| Formula | System | Method | Remark | Adsorption energy (negative if bound) [eV] |
|---|---|---|---|---|
| PH3/a-Al2O3 with 7.2 surface OH groups per nm² | coverage 0.90 per nm², intact | RPA@PBEsol//r2SCAN+rVV10 | not checked against measurements; one small patch, and a learned potential made the glass; the surface is metastable, as it has a lower form | -0.35 |